Simulation summary

r2SCAN+D3(BJ) gives an arsenic substitutional on tellurium (AsTe) (site 1 of 4) in Hf3S2Te4 (P3m1, trigonal) (on 1 of 16 sublattice sites) an a of 3.835 Å, a length of lattice vector c of 19.55 Å, an average distance from the impurity site to the 3 nearest atoms of 2.610 Å and an atomic volume change ΔΩ/Ω_0 of -0.841 %.
DFT (PBEsol) predicts that a platinum substitutional on nickel (PtNi) (site 3 of 4) in PdNi7 intermetallic (P4/mmm, tetragonal) (14.3% Pt-doped) has an a of 2.599 Å, a length of lattice vector c of 13.77 Å, an average distance from the impurity site to the 12 nearest atoms of 2.606 Å and an atomic volume change ΔΩ/Ω_0 of 5.948 %.